Crystal & Space group & System & Theory & Result \\
\hline
Li3 Pd1 Pt6 & Pm & - & DFT-PBEsol & density 15.29 g/cm³; mean distance to the nearest neighbour 2.640 Å; lattice constant a 4.663 Å; lattice constant b 2.704 Å; lattice constant c 11.30 Å; β of the conventional cell 98.32 ° \\
brucite H$_{2}$MgO$_{2}$ & P-3m1 & 2D sheet, 2L & rVV10 & electron affinity 1.24 eV \\
ordered Mo$_{0.5}$W$_{0.5}$S$_{2}$ & Cm & 2D sheet, thickness 1 layer & PET-OMat-S+D3(BJ) (machine-learned potential) & cleavage energy 0.50 J/m² \\
wurtzite MgTe & P63mc & (10-10) surface, 11.9 Å film & PBE+D3(BJ) & surface energy 0.47 J/m² \\
Ta1 Ti1 W2 & P-3m1 & Hf atom occupying a Ti lattice site (Hf$_{\mathrm{Ti}}$) (next to 6 Ta and 8 W), Hf doping level: 16.7% & DFT-r2SCAN & density of states within about 0.4 eV of the Fermi level 0.950 states/eV per atom \\
Al3 As1 Sb2 & P3m1 & neutral missing Sb atom (v$_{\mathrm{Sb}}$) (site 4 of 4), simulation box of 36 atoms & DFT-PBEsol & mean outward shift of the defect site's first shell of neighbours -0.542 Å; largest shift of a host atom 0.946 Å \\
chalcopyrite NaPN$_{2}$ & I-42d & (110) facet, 8.8 Å thin film & DFT-r2SCAN & ionization energy 5.45 eV \\
C1 N3 Ti4 & Cmmm & neutral missing Ti atom (v$_{\mathrm{Ti}}$) (next to 1 C and 5 N), vs. pure elements, 32 atoms/cell & SevenNet-l3i5 (machine-learned potential) & formation energy 4.50 eV \\